Calculated properties

Task: estimate the DFT-PBEsol result for La2Y3SbO8I2 (I4mm).
Answer: enthalpy of mixing ΔH_mix from the P4/mmm end members LaY2O4I and LaSb2O4I -26.65 meV atom⁻¹ and directionally averaged hole effective mass (harmonic mean) 2.341 m0